Sn segregant at the Σ3 (112)[1-10] STGB in bcc W, one solute per 0.74 nm² of boundary area
functional: r²SCAN
remark: not checked against measurements
ΔE_seg,FS from substitutional bulk W, minimum-energy site on either fracture surface, negative if bound: -3.56 eV

Cu at the coincidence interface of W(001) with TiN(001), one solute atom per 0.80 nm², matched at 8:9 surface cells, rotated by 45°, TiN strained by -0.2% and -0.2%
functional: r²SCAN
remark: not checked against measurements; an idealized interface, with no sites tried inside the TiN
fracture-surface segregation energy of a solute in W, from a bulk substitutional site to the W fracture surface, negative if bound: -2.61 eV